Simulation summary

Task: estimate the r²SCAN + SOC result for RbTlS4 [P1, triclinic].
Answer: valence spin splitting 58 meV and conduction spin splitting 230 meV

Q: What does r²SCAN + SOC give for C11H7BF9N3 [P2_1, monoclinic]?
A: The valence spin splitting is 0.00 meV and the conduction spin splitting is 0.00 meV.

Task: estimate the r²SCAN + SOC result for C12H11ClN2O8 [C2/c, monoclinic].
Answer: valence spin splitting 0.00 meV, valence spin splitting coefficient α 0.00 eV Å, conduction spin splitting 0.00 meV and conduction spin splitting coefficient α 0.00 eV Å

Task: estimate the r²SCAN + SOC result for Tl2TeI2Cl4 [I4/m, tetragonal].
Answer: valence spin splitting 0.00 meV, valence spin splitting coefficient α 0.00 eV Å, conduction spin splitting 0.00 meV and conduction spin splitting coefficient α 0.00 eV Å

Task: estimate the r²SCAN + SOC result for RbK2NaCl4 [Cmcm].
Answer: valence spin splitting 0.00 meV, valence spin splitting coefficient α 0.00 eV Å, conduction spin splitting 0.00 meV and conduction spin splitting coefficient α 0.00 eV Å

Task: estimate the r²SCAN + SOC result for AcHS [P6_3/mmc, hexagonal].
Answer: valence spin splitting 0.00 meV, valence spin splitting coefficient α 0.00 eV Å, conduction spin splitting 0.00 meV and conduction spin splitting coefficient α 0.00 eV Å

Q: What does r²SCAN + SOC give for Sr3SnCl8 [I4/mmm, tetragonal]?
A: The valence spin splitting is 0.00 meV, the valence spin splitting coefficient α is 0.00 eV Å, the conduction spin splitting is 0.00 meV and the conduction spin splitting coefficient α is 0.00 eV Å.

Task: estimate the r²SCAN + SOC result for AgAuF4 (silver tetrafluoroaurate) [I4/mcm, tetragonal].
Answer: valence spin splitting 0.00 meV, valence spin splitting coefficient α 0.00 eV Å, conduction spin splitting 0.00 meV and conduction spin splitting coefficient α 0.00 eV Å

Task: estimate the r²SCAN + SOC result for Zr6CBr12 [R-3, rhombohedral].
Answer: valence spin splitting 0.00 meV, valence spin splitting coefficient α 0.00 eV Å, conduction spin splitting 0.00 meV and conduction spin splitting coefficient α 0.00 eV Å

Task: estimate the r²SCAN + SOC result for LiY2TaO6 [R3, rhombohedral].
Answer: valence spin splitting 30 meV and conduction spin splitting 92 meV

Task: estimate the r²SCAN + SOC result for Ba2Al6O11 [Pnnm].
Answer: valence spin splitting 0.00 meV, valence spin splitting coefficient α 0.00 eV Å, conduction spin splitting 0.00 meV and conduction spin splitting coefficient α 0.00 eV Å

Task: estimate the r²SCAN + SOC result for C12H15ClN2O5 [P-1, triclinic].
Answer: valence spin splitting 0.00 meV, valence spin splitting coefficient α 0.00 eV Å, conduction spin splitting 0.00 meV and conduction spin splitting coefficient α 0.00 eV Å

Task: estimate the r²SCAN + SOC result for Nb2CoIrSn2 [Pm].
Answer: valence spin splitting 0.00 meV, conduction spin splitting 0.00 meV and conduction spin splitting coefficient α 0.06 eV Å

Task: estimate the r²SCAN + SOC result for Cs3KTl2H6 [P-3m1, trigonal].
Answer: valence spin splitting 0.00 meV, valence spin splitting coefficient α 0.00 eV Å, conduction spin splitting 0.00 meV and conduction spin splitting coefficient α 0.00 eV Å

Q: What does r²SCAN + SOC give for K2NaLaBr6 [P2_1/c, monoclinic]?
A: The valence spin splitting is 0.00 meV, the valence spin splitting coefficient α is 0.00 eV Å, the conduction spin splitting is 0.00 meV and the conduction spin splitting coefficient α is 0.00 eV Å.

Task: estimate the r²SCAN + SOC result for Ac3ScP2N6 [P-3m1].
Answer: valence spin splitting 0.00 meV, valence spin splitting coefficient α 0.00 eV Å, conduction spin splitting 0.00 meV and conduction spin splitting coefficient α 0.00 eV Å